Calculated properties

- TiIrRh2 in P4/mmm: optPBE-vdW density of states within about 0.4 eV of the Fermi level 0.877 states/eV per atom, energy of mixing from TiIr3 and TiRh3 in the Pm-3m structure -4.663 meV/atom
- ordered Sn0.5Ge0.5Se0.5Te0.5 in Pm, neutral Te on the Sn site, supercell of 32 atoms: HSE06 theoretical gap between filled and empty levels 0.000 eV
- Ta3Ir in Pm-3n, Pt dopant on an Ir site, 1 of 8 replaced: OFR2 (remark: doubtful: it includes the strain energy of another functional's geometry) substitution energy 0.15 eV
- RbGeH3 in P21/m: PBEsol mean electronic relative permittivity 3.851, long-wavelength refractive index (mean over directions) 1.962
- Sr2Rh4NiSb3 in C222, Pt dopant on a Rh site (site 2 of 3), 1 of 12 replaced: HSE06 density of states within about 0.4 eV of the Fermi level 0.487 states/eV per atom, spin polarisation near the Fermi level -11.19 %, net spin moment of the cell 1.293 μB, largest spin moment on one atom 1.062 μB
- Au5Zn4Al in P4/mmm, Ag dopant on a Zn site (next to 1 Al, 8 Au and 5 Zn), 1 of 16 replaced: PBEsol substitution energy 0.13 eV
- (1 0 0)-oriented CoPtCu surface in I4mm, 5.3 Å slab: PBEsol density of states within about 0.2 eV of the Fermi level 1.074 states/eV per atom, spin polarisation near the Fermi level -64.69 %, largest spin moment on one atom 1.922 μB
- ordered Zr0.5Ti0.5Te2 in P2/m, In dopant on a Zr site, 1 of 4 replaced: r²SCAN+rVV10 density of states within about 0.4 eV of the Fermi level 0.360 states/eV per atom